Simulation summary

At the r²SCAN with semicore states level, an O atom (bonded to 3 In and 1 Ga at 2.03 to 2.21 Å) in amorphous indium-gallium oxide (2:1 In:Ga) (defect-free, quenched sample 5) (remark: such values missed their lab check; a learned potential made the glass) shows a C_Q(¹⁷O) of -1.70 MHz. According to LAK on r²SCAN geometries, an O atom (bonded to 3 In and 1 Zn at 2.06 to 2.23 Å) in amorphous indium-zinc oxide (5:1 In:Zn) (defect-free, quenched sample 6) (remark: such values missed their lab check; a learned potential made the glass) has a C_Q(¹⁷O) of 2.37 MHz. At the HSE06 on r²SCAN geometries level, an O atom (bonded to 4 Zn; 1.91 Å from the defect) at interstitial H (charge +1; as a hydroxyl; nearest metals Zn at 2.4 Å, Zn at 2.5 Å, Zn at 2.6 Å, Zn at 2.8 Å and Zn at 2.8 Å) in amorphous gallium-zinc oxide (1:5 Ga:Zn) (remark: such values missed their lab check; a learned potential made the glass) shows a C_Q(¹⁷O) of 4.36 MHz. At the HSE06 on r²SCAN geometries level, an O atom (bonded to 1 In and 3 Zn; 2.84 Å from the defect) at interstitial H (charge +1; as a hydroxyl; nearest metals Zn at 2.4 Å, In at 2.6 Å, In at 2.7 Å, In at 2.7 Å and Zn at 3.0 Å) in amorphous indium-zinc oxide (2:1 In:Zn) (remark: such values missed their lab check; a learned potential made the glass; includes a lasting rearrangement of the glass) shows a C_Q(¹⁷O) of 4.84 MHz.